1. the reaction CH2NC* → CH2* + CN* on Al/Co-terminated CoAl(110): optB88-vdW//rev-vdW-DF2 (remark: the same calculation in rev-vdW-DF2 missed its lab check; the program warned about an electronic state; the barrier may be far too high, as the path may not begin at the reactant's lowest pose) activation barrier relative to the adsorbed reactant 0.73 eV